t-phase ZrO2 (P42/nmc) with 6.25% Cd (cation-site basis) and 3.12% compensating O vacancies (O-site basis), fully relaxed, single Zr30Cd2O62 SQS
functional: r²SCAN+rVV10
mass per unit volume: 6.097 g/cc
effective polar-mode frequency: 213 cm-1

planar-constrained hexagonal h-AlN with 16.7% of the cations replaced by Sc, film constrained in plane to the (0001) net of the wurtzite phase, equibiaxial strain +1%, alloy modeled by one Al40Sc8N48 SQS
functional: r²SCAN+rVV10
effective coordination number of aluminum: 3.7
mean bond length around Al: 1.865 Å
effective coordination number of scandium: 4.5
mean bond length around Sc: 2.041 Å
effective coordination number of nitrogen: 3.8
mean bond length around N: 1.887 Å

C-substituted IrSi(011) (Si-terminated, one Si → C, site depth 2.7 Å), lattice parameters b < a < c, C moves off the lattice site on relaxation
functional: rev-vdW-DF2
z(C) − z(top atoms of clean surface): -2.54 Å
C displacement from the ideal lattice site: 0.89 Å
nearest-neighbor C–Ir distance: 1.99 Å
Bader charge on C: -0.41 e
Δr_max (host atoms): 1.01 Å

diamond cubic Si (space group Fd-3m)
functional: HSE06 (partly with r²SCAN force constants) + 3- and 4-phonon and isotope scattering
remark: not checked against measurements
mean inverse phonon lifetime at 1 THz and 300 K: 0.93 ns⁻¹
mean inverse phonon lifetime at 1.5 THz and 300 K: 2.4 ns⁻¹
mean inverse phonon lifetime at 2 THz and 300 K: 5.0 ns⁻¹
mean inverse phonon lifetime at 3 THz and 300 K: 13 ns⁻¹
mean inverse phonon lifetime at 4 THz and 300 K: 39 ns⁻¹
mean inverse phonon lifetime at 6 THz and 300 K: 56 ns⁻¹